According to r2SCAN molecular dynamics, one impact of a neutral 25 eV H atom on amorphous SiO2 with 1.4 free OH per nm² (incident along the normal, aimed at a point 0.1 Å from the highest Si atom, on a line that passes 1.28 Å from O at the top and 1.96 Å from H 0.1 Å above the top, slab at 0 K) (remark: the pseudopotentials make the closest collision's repulsion too low; one trajectory, not a mean; a learned potential made the glass) has an energy of the most energetic H recoil in the target of 0.07 eV.